r²SCAN predicts that Zn₃GaCr₈S₁₆ (R3m, rhombohedral) has a C11 of 155 GPa, a C12 of 59.6 GPa, a C13 of 53.0 GPa, a C33 of 160 GPa, a C44 of 41.2 GPa and a C14 of -8.8 GPa.
r²SCAN predicts that Mo2RhPt (Pmm2) has a C11 of 559 GPa, a C12 of 159 GPa, a C13 of 161 GPa, a C22 of 574 GPa, a C23 of 184 GPa and a C33 of 508 GPa.
r²SCAN predicts that melilite-type Eu₂MgSi₂O₇ has a C11 of 160 GPa, a C12 of 74.4 GPa, a C13 of 61.3 GPa, a C33 of 150 GPa, a C44 of 43.7 GPa and a C66 of 55.9 GPa.
r²SCAN gives La2Zn6Si3 (P-62m) a C11 of 177 GPa, a C12 of 43.3 GPa, a C13 of 45.8 GPa, a C33 of 157 GPa and a C44 of 60.1 GPa.
r2SCAN+U predicts that SrCo₃O(PO₄)₃ (P2₁/m, monoclinic) has a C44 of 30.9 GPa, a C55 of 41.1 GPa, a C66 of 47.9 GPa, a C15 of -16.9 GPa, a C25 of -5.4 GPa and a C35 of -6.4 GPa.
r2SCAN+rVV10 gives SrIn₂Te₂Se₂ (Cccm, orthorhombic) a C11 of 74.1 GPa, a C12 of 17.0 GPa, a C13 of 12.4 GPa, a C22 of 45.3 GPa, a C23 of 13.8 GPa and a C33 of 49.4 GPa.
r²SCAN predicts that La2ScGaO6 (P21/c) has a C11 of 309 GPa, a C12 of 124 GPa, a C13 of 132 GPa, a C22 of 254 GPa, a C23 of 113 GPa and a C33 of 275 GPa.
r²SCAN gives Ba8Sn2Sb (C2/m) a C44 of 13.8 GPa, a C55 of 8.4 GPa, a C66 of 13.9 GPa, a C15 of -1.1 GPa, a C25 of -1.1 GPa and a C35 of -1.5 GPa.
r²SCAN gives ZrVAl₆ (P4/mmm, tetragonal) a C11 of 225 GPa, a C12 of 90.7 GPa, a C13 of 47.4 GPa, a C33 of 247 GPa, a C44 of 107 GPa and a C66 of 142 GPa.
r2SCAN+rVV10 predicts that La6P3OS2 (C2/m) has a C46 of -7.7 GPa.
r²SCAN gives Pd6GaTe (P4/mmm) a C11 of 203 GPa, a C12 of 135 GPa, a C13 of 138 GPa, a C33 of 201 GPa, a C44 of 51.0 GPa and a C66 of 52.6 GPa.
r²SCAN gives DyOsB₄ (Pbam, orthorhombic) a C11 of 525 GPa, a C12 of 112 GPa, a C13 of 120 GPa, a C22 of 523 GPa, a C23 of 121 GPa and a C33 of 478 GPa.
r²SCAN gives Ir₃Ge₄ (C2/m, monoclinic) a C11 of 221 GPa, a C12 of 113 GPa, a C13 of 80.0 GPa, a C22 of 173 GPa, a C23 of 152 GPa and a C33 of 242 GPa.
r2SCAN+rVV10 predicts that La₈GaSb₅ (I4̄, tetragonal) has a C11 of 107 GPa, a C12 of 35.8 GPa, a C13 of 30.6 GPa, a C33 of 99.3 GPa, a C44 of 22.5 GPa and a C66 of 24.2 GPa.
r2SCAN+rVV10 predicts that AgTe₂ (Pnnm, orthorhombic) has a C11 of 76.8 GPa, a C12 of 46.8 GPa, a C13 of 41.4 GPa, a C22 of 73.3 GPa, a C23 of 37.0 GPa and a C33 of 59.6 GPa.
r²SCAN gives Ca₂InGaO₅ (Cmc2₁, orthorhombic) a C44 of 65.5 GPa, a C55 of 57.0 GPa and a C66 of 65.2 GPa.
r²SCAN predicts that Ca₃IrN₃ (P6₃/m, hexagonal) has a C11 of 138 GPa, a C12 of 86.4 GPa, a C13 of 43.2 GPa, a C33 of 214 GPa and a C44 of 52.6 GPa.
r²SCAN predicts that KC₃O₅N₄H (P1̄, triclinic) has a C45 of 2.6 GPa, a C46 of 0.5 GPa and a C56 of 0.1 GPa.
r²SCAN gives Ti4C2ON (R-3m) a C11 of 497 GPa, a C12 of 138 GPa, a C13 of 145 GPa, a C33 of 467 GPa, a C44 of 165 GPa and a C14 of -8.6 GPa.
r2SCAN+rVV10 gives BaAu2SiSe3S (P1) a C11 of 85.2 GPa, a C12 of 28.6 GPa, a C13 of 28.3 GPa, a C22 of 39.7 GPa, a C23 of 29.1 GPa and a C33 of 39.5 GPa.
r²SCAN gives CdP2O6 (C2/c) a C11 of 67.5 GPa, a C12 of 33.8 GPa, a C13 of 30.7 GPa, a C22 of 94.2 GPa, a C23 of 51.7 GPa and a C33 of 72.9 GPa.
r2SCAN+rVV10 gives Ba₂CaAl₂Sb₄ (C2/m, monoclinic) a C46 of 1.9 GPa.
r2SCAN+U gives BaMnWO₆ (P312, trigonal) a C11 of 217 GPa, a C12 of 100 GPa, a C13 of 58.1 GPa, a C33 of 118 GPa, a C44 of 34.9 GPa and a C15 of -18.0 GPa.
r²SCAN predicts that Er₂Ni₃Si₅ (Ibam, orthorhombic) has a C44 of 99.6 GPa, a C55 of 83.5 GPa and a C66 of 106 GPa.
r²SCAN gives BiGaO₃ (R3c, rhombohedral) a C11 of 246 GPa, a C12 of 125 GPa, a C13 of 40.2 GPa, a C33 of 184 GPa, a C44 of 35.9 GPa and a C14 of 36.7 GPa.
r²SCAN predicts that TiSb (P2₁3, cubic) has a C11 of 209 GPa, a C12 of 61.5 GPa and a C44 of 49.4 GPa.
r²SCAN predicts that GdCr2Al20 (Fd-3m) has a C11 of 167 GPa, a C12 of 55.2 GPa and a C44 of 62.1 GPa.
r²SCAN gives Ag₂Cr₃TaS₈ (R3̄m, rhombohedral) a C11 of 127 GPa, a C12 of 69.2 GPa, a C13 of 62.2 GPa, a C33 of 133 GPa, a C44 of 26.9 GPa and a C14 of 7.9 GPa.
r²SCAN predicts that Sc5ZrN6 (C2/m) has a C11 of 455 GPa, a C12 of 108 GPa, a C13 of 103 GPa, a C22 of 457 GPa, a C23 of 104 GPa and a C33 of 459 GPa.
r2SCAN+rVV10 gives n-decane (C₁₀H₂₂) a C24 of 1.1 GPa, a C25 of 0.6 GPa, a C26 of -0.8 GPa, a C34 of -5.6 GPa, a C35 of 4.1 GPa and a C36 of -0.8 GPa.
r²SCAN gives LaSc2Ga6 (P6/mmm) a C11 of 185 GPa, a C12 of 62.6 GPa, a C13 of 33.6 GPa, a C33 of 112 GPa and a C44 of 41.9 GPa.
r²SCAN predicts that Ti₆C₂O (P4₂/mnm, tetragonal) has a C11 of 311 GPa, a C12 of 164 GPa, a C13 of 101 GPa, a C33 of 407 GPa, a C44 of 128 GPa and a C66 of 144 GPa.